First-principles data

crystal  space group  system  theory  remark  result
SnPtS4  P2/m, no. 10  2D form, 2 layers thick  HSE06@PBE  -  electron affinity 4.67 eV
TaMo4  Fmmm  (010) surface, 9.1 Å film  SevenNet-l3i5 (machine-learned potential)  -  surface energy 2.42 J/m2
Cs2SiF6  Fm-3m  (110) surface, 9.4 Å film  HSE06@PBE  -  electron affinity 1.15 eV
WMoSTe3  P3m1, no. 156  neutral vacant S site, 24-atom supercell, elemental reference states  PET-OMat-S (machine-learned potential)  doubtful: it includes the strain energy of another functional's geometry  defect formation energy 3.14 eV
SrPt5  P6/mmm  -  rSCAN  -  density of states within about 0.4 eV of the Fermi level 0.656 states/eV per atom
diamond-cubic Ge  Fd-3m, no. 227  neutral interstitial Ge, 32-atom supercell  SCAN  doubtful: the moment doesn't fit the electron count, so bands are partly filled on this k-mesh  net spin moment of the cell 1.107 μB; largest spin moment on one atom 0.075 μB
Ge3SSeTe  Cm, no. 8  -  SCAN  doubtful  hole mass (harmonic mean over directions) 0.068 m_e
NaTaN2  R-3m  -  HSE06@PBE  -  calculated band gap 2.34 eV
LiInO2  R-3m, no. 166  -  DFT (LDA)  doubtful  hole mass (harmonic mean over directions) 1.071 m_e
rock-salt HfN  -  (001) slab, 9.1 Å thin film  DFT-PBEsol  -  density of states within about 0.2 eV of the Fermi level 0.383 states/eV per atom
1T-TiSe2  -  2D form, 4 layers thick  DFT (LDA)  -  density of states within about 0.2 eV of the Fermi level 0.313 states/eV per atom
InAlNSb  P3m1, no. 156  neutral Sb-on-Al antisite defect, 36-atom supercell  DFT-PBE  -  density of states within about 0.4 eV of the Fermi level 0.259 states/eV per atom
CdZn4Se5  Cm  neutral Se vacancy (site 4 of 5), 30-atom cell, from the pure elements  PBE+D3(BJ)  doubtful: it includes the strain energy of another functional's geometry  defect formation energy 3.42 eV
Cd2Hg2SeTe3  R3m, no. 160  (11-20) slab, 9.3 Å thin film  DFT (r2SCAN)  -  ionization energy 5.42 eV
hexagonal Li3P  P63/mmc  (11-20) surface, 8.5 Å film  HSE06@PBE  -  electron affinity 2.80 eV
In3AlGa2N6  Cm, no. 8  -  DFT-PBE  -  calculated band gap 0.73 eV